Q: What does PBEsol give for Lu2BiPO6 [R3m]?
A: The mean electron mass is 0.96 m_e.

Task: estimate the LDA result for LiAlSe2 [I4/mcm].
Answer: mean electron mass 0.21 m_e

Q: What does WC give for RuCa2H6 [Fm-3m, No. 225] (on the lattice of Sr2RuH6)?
A: The mean electron mass is 0.71 m_e.

Q: What does PBEsol give for MgZn2S2Te [Imm2]?
A: The mean electron mass is 0.16 m_e.

Task: estimate the GAM result for CdB2GeO6 [R-3, No. 148].
Answer: mean electron mass 0.49 m_e

Q: What does r2SCAN give for In2Pb2O5 [P4/mmm, No. 123]?
A: The mean electron mass is 0.35 m_e.

Q: What does PBEsol give for InSc2YN4 [R3m, No. 160]?
A: The mean electron mass is 0.40 m_e.

Q: What does PBEsol give for SnB2TiSe6 [R-3, No. 148] (remark: doubtful: the gap is so narrow that the bands may be inverted)?
A: The mean electron mass is 0.29 m_e.

Task: estimate the PBEsol result for CdZn3Se3Te [R3m].
Answer: mean electron mass 0.08 m_e

Q: What does r2SCAN-L give for Cd2MgBeSe4 [P-42m, No. 111]?
A: The mean electron mass is 0.17 m_e.

Task: estimate the HISS+SOC result for MgBeSnPbP2As2 [P1] (remark: doubtful).
Answer: mean electron mass 0.20 m_e

Task: estimate the r2SCAN result for Cs4Ca2TeS3 [Cm].
Answer: mean electron mass 0.35 m_e